DFT results

* gallium arsenide (space group F-43m), Cr on Ga's site at the As core of the perfect 60° dislocation, Burgers vector 1/2⟨110⟩, line along ⟨110⟩, glide plane (111), core structure: glide set, with a 5/7 ring and a single period, one defect per 16.0 Å of line: r2SCAN meta-GGA (remark: this method missed its lab check in Si) segregation energy from the bulk (charge state -1) to the dislocation core (charge state 0), Fermi level at mid-gap, sign chosen so that positive means attraction 1.08 eV, dislocation binding energy of the defect with charge 0, positive if attractive 0.91 eV, dislocation binding energy of the defect with charge -1, positive if attractive 0.80 eV